a mean-field microkinetic model on rev-vdW-DF2 (worse than guessing on published processes) run on Ru thermal ALD on the Ru(10-15) surface with sequential Ru(chd)(CO)3, O2 and H2 pulses, doses: 10 Pa for 2 s then 100 Pa for 10 s then 100 Pa for 10 s, with 5 s purges, chd: 1,3-cyclohexadiene (remark: this model missed its lab check; every site acts as a step edge in the model; the precursor already loosens a ligand as it lands; the model has no sink for the precursor's carbon, so any that stays limits growth; saturation is unsure, as dense layers rebuild the surface; by-products leave only because the model's crowding weakens their binding; unlimited, CVD-like growth from an endless supply of gas, with solid C favoured) finished: net growth per cycle of ruthenium at a deposition temperature of 200 °C = 190 atoms/nm², net growth per cycle of ruthenium at a deposition temperature of 300 °C = 12000 atoms/nm², net growth per cycle of ruthenium at a deposition temperature of 400 °C = 4700 atoms/nm²